PBE+D3(BJ) predicts that HfZrSn2S8 in P3m1, no. 156 has a compression modulus of 37 GPa.

DFT-LDA predicts that cubic SrTiO3 in Pm-3m, no. 221 (+1.5% (001) biaxial strain) has an E_strain of 6.584 meV/atom and a mean in-plane stress σ_∥ (positive = tensile) of 5.952 GPa.

PET-MAD-S 1.6+D3(BJ) (machine-learned potential) gives ZrPtSi in F-43m, no. 216 ((001) in-plane biaxial strain of -1.5%, no out-of-plane cell relaxation) (remark: without LO-TO splitting) a top zone-centre optical mode of 299 cm⁻¹.

GGA-PBEsol predicts that a freestanding sheet of GeS (lattice fixed to that of GeSe) has an ionization energy of 5.29 eV.

GGA-PBE predicts that HfWCAl in R3m, no. 160 (remark: doubtful: it includes the strain energy of another functional's geometry) has a formation enthalpy of -0.36 eV per atom.

MACE-MPA-0 (machine-learned potential) predicts that MnFeNi2 in Pmmm, no. 47 has a formation enthalpy of -0.04 eV per atom.

GGA-PBEsol gives LiGaAsCl in I212121 (-2% biaxial strain in the (010) plane) a calculated band gap E_g of 1.05 eV.

PBE+D3(BJ) predicts that ZnSnS3 in R-3, no. 148 has a volumetric mass density of 4.450 g/cc, an avg. NN distance r_NN of 2.333 Å, an a-axis length of 6.372 Å, a unit-cell parameter c of 17.84 Å and an average nearest-neighbor distance at the 3-coordinate Zn site of 2.275 Å.

GGA-PBEsol predicts that Cd2C in Fm-3m, no. 225 has a volumetric mass density of 8.203 g/cc, an avg. NN distance r_NN of 2.497 Å, an a-axis length of 5.767 Å and an average nearest-neighbor distance at the 4-coordinate Cd site of 2.497 Å.

rVV10 predicts that CuGeO2 in P4/nmm, no. 129 has a compression modulus of 46 GPa.

PW91 predicts that Ti2ZrNbGe2Si6 in C222 (+1.6% biaxial strain in the (010) plane, other dimensions held) (remark: doubtful: it includes the strain energy of another functional's geometry) has an E_strain of -7.654 meV/atom.

GGA-PBE gives TiAl in P-6m2 (-1% biaxial strain in the (0001) plane) a lowest zone-centre optic mode frequency (negative when imaginary) of 177.4 cm⁻¹.

DFT-LDA predicts that TiNbSi2 in Pmmm, no. 47 (uniaxial strain ∥ [010]: +3%, transverse dimensions constant) (remark: without LO-TO splitting) has a top zone-centre optical mode of 381 cm⁻¹.

PET-OMat-S (machine-learned potential) gives In3Al2P3As2 in Cm, no. 8 (+0.75% (001) biaxial strain) a mean atomic volume of 25.3 A^3/atom.

GGA-PBEsol gives a freestanding sheet of ZrPtSe2Te2 (+3% equibiaxial in-plane strain) a CBM effective mass of 0.46 m_e.

GFN1-xTB (tight binding) predicts that ZrSi2N4 in Pm has a mean atomic volume of 12.6 A^3/atom.

GGA-PBEsol gives a freestanding sheet of VBr3 (+1.5% equibiaxial in-plane strain) an avg. NN distance r_NN of 2.515 Å, a thickness between the outermost atoms of 2.878 Å, a min. V–1NN distance of 2.515 Å and a maximum distance from V to its first-shell neighbors of 2.515 Å.

GGA-PBEsol predicts that W2O3Te3 in Cmmm, no. 65 has a formation enthalpy of -0.84 eV per atom.

PBE+U predicts that MnHg2TeO6 in P-1, no. 2 has a net spin moment of 0.00 μB per atom.

r²SCAN gives Pb2FeTaO6 in Fm-3m, no. 225 (AFM, alternating (111) planes) a volumetric mass density of 9.698 g/cc and an avg. NN distance r_NN of 2.156 Å.

r²SCAN gives Cu2AuAl in Fm-3m, no. 225 (at 5 GPa) a lowest zone-centre optic mode frequency (negative when imaginary) of 165.8 cm⁻¹.

r²SCAN predicts that ZnIn2PbO6 in P-6m2, no. 187 has a formation enthalpy of -1.36 eV per atom.

PBE0@PBE predicts that SnGeN2 in Ima2, no. 46 (-3% (010) biaxial strain) has a calculated band gap E_g of 1.73 eV.

PET-OMat-S (machine-learned potential) predicts that InGaAl8As10 in Cm, no. 8 has a compression modulus of 64 GPa.

DFT-LDA predicts that ScPO4 in I-4, no. 82 has a compression modulus of 98 GPa.

GGA-PBEsol predicts that LiCaMg2 in P4/mmm (+3.6% biaxial strain in the (001) plane, other dimensions held) has a calculated band gap E_g of 0.00 eV.

PBE+SOC predicts that HfNi2Si2 in I4/mmm, no. 139 (+1.6% (001) biaxial strain) has a calculated band gap E_g of 0.00 eV.

SevenNet-l3i5 (machine-learned potential) gives Cr2PI in Pmn2_1, no. 31 (remark: doubtful) a mean atomic volume of 18.8 A^3/atom.

GGA-PBE predicts that Pt3Cu in Pmmm, no. 47 (at 10 GPa) (remark: without LO-TO splitting) has a top zone-centre optical mode of 213 cm⁻¹.

GGA-PBE predicts that TiNbAlC in P-3m1 (+2.4% uniaxial strain along [1-100]) has a mean atomic volume of 14.6 A^3/atom.

SevenNet-l3i5 (machine-learned potential) predicts that Ba2RuNbO6 in Fm-3m, no. 225 (remark: without LO-TO splitting) has a top zone-centre optical mode of 687 cm⁻¹.

PET-MAD-S 1.6 (machine-learned potential) gives Sr2ZrSnO6 in I4/m (+1.5% biaxial strain in the (001) plane) an E_strain of 5.370 meV/atom and a mean in-plane stress σ_∥ (positive = tensile) of 4.155 GPa.